First-principles data

formula; symmetry; case; functional; result
Na3Mg; Pm-3m, no. 221; -; PBEsol with the coupling to phonons; Sommerfeld coefficient γ 5.73 mJ/(mol K²)
YZr2TaO8; P2/c; -; HSE06; "calculated least direct gap 5.01 eV; calculated band gap with spin-orbit coupling 4.98 eV; density 6.82 g/cm³; energy above competing phases 56 meV/atom"
Sr3Sc2O5Cl2; I4/mmm, no. 139; -; r2SCAN+rVV10, averaged at 300 K; mean hole mass 1.82 mₑ
InSbO4 (indium antimonate); I41md, no. 109; -; HSE06; calculated least direct gap 2.27 eV
K3Cu3Sb2; R-3m, no. 166; -; r2SCAN+rVV10; net magnetic moment 0.00 μB/atom
Zr2Hg; I4/mmm, no. 139; -; PBEsol; volume 21.7 Å³/atom
LiCa3SbO6; R-3c, no. 167; -; r²SCAN; "density 4.16 g/cm³; energy above competing phases -18 meV/atom; cohesive energy 5.15 eV/atom"
RbMnS2; C2/c; -; r2SCAN+rVV10; mean electron effective mass 2.00 m_e
PdSeCl; P42/mmc; wavelength: 633, thickness: 10; r2SCAN+rVV10; "least plasma energy over polarisations 0.98 eV; width of the clear window above the lowest plasmon 0.00 eV; reflectance at 633 nm 56 %; plasmonic quality −ε1/ε2 at 633 nm 0.00; lightness L* 79; redness a* 0.00"
ScMoGe; P4/nmm, no. 129; -; r²SCAN; "density 6.69 g/cm³; cohesive energy 5.07 eV/atom; states at Fermi level 0.732 per eV per atom"
BaMg(CO3)2 (barium magnesium carbonate); R-3, no. 148; -; HSE06; calculated band gap 6.25 eV
BaNiCuP2; I-4m2, no. 119; -; PBEsol; net magnetic moment 0.00 μB/atom
BiAuS2; R-3m, no. 166; -; r2SCAN+D4; density 6.93 g/cm³
Li2CaSiO4; Cm; -; r²SCAN; formation energy -2.90 eV/atom
NaGa(SO4)2; C2/m; -; r²SCAN; volume 11.9 Å³/atom
CaZnSb2; I4/mmm, no. 139; -; r2SCAN+rVV10; net magnetic moment 0.00 μB/atom